Calculated properties

palladium selenide (Pd<sub>3</sub>Se<sub>4</sub>) in R-3m, tellurium on the selenium site (site 1 of 2), substituted fraction x = 1/16 | rVV10 | substitutional energy: -0.01 eV
rock-salt PbS, palladium on the lead site, substituted fraction x = 1/16 | PET-OMat-S (machine-learned potential) | substitutional energy: 2.11 eV
B<sub>6</sub>Ba<sub>2</sub>O<sub>12</sub>Pb in R-3, strontium on the barium site, substituted fraction x = 1/4 | r2SCAN meta-GGA | substitutional energy: 0.13 eV
Hf5Zr2N2 in C2/m, B substituting for N, 1 in 8 | HSE06 hybrid DFT (remark: doubtful: it includes the strain energy of another functional's geometry) | substitutional energy: 2.72 eV
copper indium gallium oxide (Cu<sub>2</sub>InGaO<sub>4</sub>) in Imm2, sulfur on the oxygen site (site 4 of 4), substituted fraction x = 1/16 | DFT (PBEsol) | substitutional energy: 2.57 eV
intermetallic Fe<sub>13</sub>Ga<sub>3</sub> in Amm2, zinc on the gallium site (next to 12 Fe and 2 Ga), substituted fraction x = 1/6 | r²SCAN+rVV10 (remark: doubtful: it includes the strain energy of another functional's geometry) | substitutional energy: 0.43 eV
niobium sulfide (Nb<sub>3</sub>S<sub>4</sub>) in P-3m1, zirconium on the niobium site (site 1 of 2), substituted fraction x = 1/12 | optB88-vdW (remark: doubtful: it includes the strain energy of another functional's geometry) | substitutional energy: -1.42 eV
V2Pt2S3Se5 in P1, Sb substituting for V (next to 3 S and 3 Se), 1 in 4 | r²SCAN+rVV10 | substitutional energy: 2.23 eV